hydroxylated α-cristobalite SiO₂(101) with 4.9 single silanols per nm², reaction Ge-O-H* + HfCl4 → Ge-O-HfCl3* + HCl (next cycle's ligand exchange; following O-H* + GeCl4 → O-GeCl3* + HCl and then O-GeCl3* + H2O → O-GeCl2(OH)* + HCl and then O-GeCl2(OH)* + H2O → O-GeCl(OH)2* + HCl and then O-GeCl(OH)2* + H2O → O-Ge(OH)3* + HCl; the grafted Ge is bonded to one O of the surface), 1.63 nm² slab cell / transition-state theory on r2SCAN+rVV10 (remark: this method missed its lab check on barriers; the products lie above the transition state) / log10 of the rate constant of crossing the barrier in s⁻¹ (from the adsorbed state, 100 °C) 2.4 / log10 of the rate constant of crossing the barrier in s⁻¹ (from the adsorbed state, 200 °C) 4.6 / log10 of the rate constant of crossing the barrier in s⁻¹ (from the adsorbed state, 300 °C) 6.1 / log10 of the rate constant of crossing the barrier in s⁻¹ (from the adsorbed state, 400 °C) 7.2
clean Si(001)-(2×1) apart from the reaction site, reaction Cl* + H* → HCl(g) (recombinative desorption) at facing atoms of two dimer rows (Si-Cl and Ge-H), 2.36 nm² slab cell / transition-state theory on HSE06-D3(BJ)//r2SCAN+rVV10 (remark: r2SCAN+rVV10 missed its lab check on barriers; a state with two lone dangling bonds may have a lower, spin-polarized form; the products lie above the transition state) / log10 of the rate constant of crossing the barrier in s⁻¹ (400 °C) -0.3 / log10 of the rate constant of crossing the barrier in s⁻¹ (600 °C) 2.8 / log10 of the rate constant of crossing the barrier in s⁻¹ (800 °C) 4.8 / log10 of the rate constant of crossing the barrier in s⁻¹ (1000 °C) 6.2